Task: estimate the SCAN result for Pt$_{3}$PdTe$_{7}$Se [No. 1] (remark: doubtful: it includes the strain energy of another functional's geometry).
Answer: ΔE$_{mix}$ vs. R-3 PdPt$_{3}$Se$_{8}$ and R-3 PdPt$_{3}$Te$_{8}$ 0.319 meV/atom